compound  space group  system  functional  remark  result
SnSiO₄  C222₁  -  DFT (PBE)  -  directionally averaged hole effective mass (harmonic mean) 4.059 m₀
Sn₂S₃Se  Imm2  [100] axis strained uniaxially by -2.4%  DFT (PBEsol)  -  theoretical min. direct gap 0.348 eV
SnO  Pmn2₁  under biaxial strain of -3% in the (010) plane  rVV10  without LO-TO splitting  highest Γ-point phonon frequency 453 cm-1
Pt₆Si₂Ge  P6̄  -  DFT (PBEsol)  -  near-Fermi-level density of states (DOS, window half-width ≈ 0.2 eV) 0.204 states/eV per atom